DFT results

According to HSEsol, In₁₀Sn₄Bi (I4/m) (remark: doubtful) has a density of states within about 0.4 eV of the Fermi level of 0.397 states/eV per atom.
According to DFT (PBEsol), a neutral Cu antisite on the Sc site (10-fold site) in Sc₂CuGa₂ (C2/m) (30 atoms/cell) has a density of states within about 0.4 eV of the Fermi level of 0.633 states/eV per atom.
At the DFT (PBEsol) level, a neutral Mo vacancy in W₃Mo (I4/mmm) (32 atoms/cell) shows a density of states within about 0.4 eV of the Fermi level of 0.539 states/eV per atom.
At the DFT (PBEsol) level, a neutral Nb vacancy (site 3 of 3) in TiNb₅Mo₆ (Immm) (24 atoms/cell) shows a density of states within about 0.4 eV of the Fermi level of 0.954 states/eV per atom.